rhombohedral Ca₁₃Mg₈Te₇O₄₂ (R3, rhombohedral) | r²SCAN, of the electrons alone, at long wavelengths | index of refraction (n) 1.852 | Δn 0.022
monoclinic CaBr₂Cl₄ (P2/m, monoclinic) | r²SCAN, of the electrons alone | index of refraction (n) 1.928
tetragonal YBi₂O₄Cl (P4/mmm, tetragonal) | r²SCAN, of the electrons alone, at long wavelengths | index of refraction (n) 2.253 | Δn 0.150
CaAlTcO6 (F-43m) | r²SCAN, of the electrons alone, at long wavelengths | index of refraction (n) 2.616 | Δn 0.000
orthorhombic ordered Ga₀.₅Al₁.₅O₃ (Pna2₁, orthorhombic) | r²SCAN, of the electrons alone, at long wavelengths | index of refraction (n) 1.794 | Δn 0.009
orthorhombic Ba(OH)F (Pmn2₁, orthorhombic) | r²SCAN, of the electrons alone, at long wavelengths | index of refraction (n) 1.547 | Δn 0.037
SnF2 (Ama2) | r²SCAN, of the electrons alone, at long wavelengths | index of refraction (n) 1.774 | Δn 0.127
tetragonal BaMg₂F₆ (P4/mmm, tetragonal) | r²SCAN, of the electrons alone, at long wavelengths | index of refraction (n) 1.431 | Δn 0.037
cubic NaTl₂ScF₆ (Fm3̄m, cubic) | r²SCAN, of the electrons alone, at long wavelengths | index of refraction (n) 1.696 | Δn 0.000
orthorhombic KTa₄O₈F₅ (C222₁, orthorhombic) | r²SCAN, of the electrons alone, at long wavelengths | index of refraction (n) 1.862 | Δn 0.081
monoclinic Te₆O₁₁Cl₂ (P2₁, monoclinic) | r²SCAN, of the electrons alone, at long wavelengths | index of refraction (n) 2.106 | Δn 0.184
orthorhombic PbHgSeCl₂ (Cmcm, orthorhombic) | r²SCAN, of the electrons alone, at long wavelengths | index of refraction (n) 2.487 | Δn 0.265
CaPb3F8 (Pm-3m) | r²SCAN, of the electrons alone, at long wavelengths | index of refraction (n) 1.721 | Δn 0.000
cubic Na₃SbSe₄ | r²SCAN, of the electrons alone, at long wavelengths | index of refraction (n) 2.297 | Δn 0.000
orthorhombic ScOF (Imma, orthorhombic) | r²SCAN, of the electrons alone, at long wavelengths | index of refraction (n) 1.744 | Δn 0.367
CaLuO(BO3) (P21/m) | r²SCAN, of the electrons alone, at long wavelengths | index of refraction (n) 1.786 | Δn 0.061